Simulation summary

transition-state theory on rev-vdW-DF2//r2SCAN+rVV10 run on amorphous HfO2 surface with an OH density of 6.7 nm⁻², reaction O-H* + Hf(OiPr)4 → O-Hf(OiPr)3* + iPrOH (Hf(OiPr)4 = tetraisopropoxohafnium) at a full inhibitor layer of bis(dimethylamino)dimethylsilane (bound by SiMe2(NMe2)2 + H* → SiC4H12N* + C2H7N; 1.7 per nm²), in-plane cell area 1.19 nm², pressure of the gas 10 Pa (remark: not checked against measurements; a surface atom is drawn up, over an unknown barrier; one patch of a glass that a learned potential made; with estimated vibrations) finished: −kB d ln k_des/d(1/T) of the gaseous product at 250 °C = 0.50 eV, 250 °C desorption rate constant of the gaseous product, as log10(k/s⁻¹) = 12.6